[DFT-LDA] Ti2PtPd (space group Cmmm), neutral O interstitial, 32-atom cell, from the pure elements (remark: doubtful: it includes the strain energy of another functional's geometry): formation energy = -4.26 eV
[PET-OMAD-S (machine-learned potential)] AsSe3Tl (space group No. 4), neutral vacancy on the Se sublattice (site 2 of 3), 40-atom cell, from the pure elements: formation energy = 0.27 eV
[r2SCAN+rVV10] MoNb2S8Sn (space group No. 156), neutral vacancy on the S sublattice (site 1 of 8), 36-atom cell, from the pure elements (remark: doubtful): formation energy = 2.63 eV
[rVV10] Sn2BiSb3Te8 (space group Cm), neutral Sn-on-Te antisite (site 7 of 8), 42-atom cell, from the pure elements: formation energy = 1.29 eV
[MACE-MPA-0 (machine-learned potential)] Mg3GaAlN4 (space group Cc), neutral Al-on-Mg antisite (site 3 of 3), 36-atom cell, from the pure elements: formation energy = 0.19 eV
[r2SCAN meta-GGA] CuPd (space group No. 166), neutral vacancy on the Cu sublattice, 32-atom cell, Pd-rich: formation energy = 1.02 eV
[HSE06 hybrid DFT] CdCsCuSe2 (space group No. 12), neutral vacancy on the Cd sublattice, 30-atom cell, from the pure elements (remark: doubtful: it includes the strain energy of another functional's geometry): formation energy = 2.29 eV
[DFT (PBEsol)] Bi4HfZr3 (space group No. 59), neutral vacancy on the Zr sublattice (next to 6 Bi, 1 Hf and 3 Zr), 32-atom cell, from the pure elements: formation energy = 2.12 eV
[r2SCAN meta-GGA] Cd2MgS7Zn4 (space group No. 8), neutral Zn on the Cd site (site 2 of 2), 28-atom cell, from the pure elements: formation energy = -0.30 eV
[r2SCAN meta-GGA] CaLaRuY2 (space group No. 123), neutral vacancy on the Y sublattice (site 1 of 2), 30-atom cell, from the pure elements: formation energy = 1.79 eV
[DFT (PBEsol)] Al2BaPt2 (space group No. 129), neutral native Pt interstitial, 30-atom cell, from the pure elements: formation energy = 0.55 eV
[LAK] YSc4GaN6 (space group P2/m), neutral N vacancy (site 1 of 4), 24-atom cell, from the pure elements (remark: doubtful: it includes the strain energy of another functional's geometry): formation energy = 3.19 eV
[SevenNet-0 (machine-learned potential)] MgSc2Sn (space group P4/mmm), neutral B interstitial, 32-atom cell, from the pure elements: formation energy = 0.53 eV
[DFT-LDA] AuNiBi2 (space group P-3m1), neutral Bi vacancy, 36-atom cell, from the pure elements (remark: doubtful: it includes the strain energy of another functional's geometry): formation energy = 2.02 eV
[PET-OMat-S (machine-learned potential)] As2CoRuSr (space group No. 119), neutral vacancy on the Sr sublattice, 25-atom cell, from the pure elements: formation energy = 2.13 eV
[HSE06 hybrid DFT] C4Ge3Si7 (space group No. 146), neutral vacancy on the Si sublattice (next to 3 C), 42-atom cell, from the pure elements (remark: doubtful: it includes the strain energy of another functional's geometry): formation energy = 3.02 eV
[vdW-DF2] Cd2MgO4Zn (space group No. 1), neutral vacancy on the Mg sublattice, 32-atom cell, from the pure elements (remark: doubtful: it includes the strain energy of another functional's geometry): formation energy = 8.84 eV
[HSE06 hybrid DFT] HfZrSbAs (space group P-3m1), neutral As vacancy (next to 6 Hf), 32-atom cell, from the pure elements (remark: doubtful: it includes the strain energy of another functional's geometry): formation energy = 4.72 eV
[rVV10] AlPS4 (space group No. 12), neutral native P interstitial, 48-atom cell, from the pure elements (remark: doubtful: the cell isn't fully relaxed): formation energy = 2.22 eV
[HSE06+D3(BJ)] BiSb2Te3 (space group No. 164), neutral vacancy on the Te sublattice (next to 3 Bi and 3 Sb), 48-atom cell, from the pure elements (remark: doubtful: it includes the strain energy of another functional's geometry): formation energy = 2.50 eV
[HSE06 hybrid DFT] AgPt3 (space group No. 187), neutral vacancy on the Pt sublattice (next to 3 Ag and 9 Pt), 36-atom cell, Pt-rich (remark: doubtful: it includes the strain energy of another functional's geometry): formation energy = 1.58 eV
[r2SCAN+rVV10] ScCu2Si (space group Cmcm), neutral Si-on-Cu antisite, 32-atom cell, from the pure elements: formation energy = -0.21 eV
[MACE-MPA-0 (machine-learned potential)] Ir8Co (space group I4/mmm), neutral Ir vacancy (next to 1 Co and 11 Ir), 27-atom cell, Ir-rich: formation energy = 1.99 eV
[MS-PBEl] Pt5RhY2 (space group No. 55), neutral vacancy on the Pt sublattice (site 2 of 3), 32-atom cell, from the pure elements (remark: doubtful: it includes the strain energy of another functional's geometry): formation energy = 1.93 eV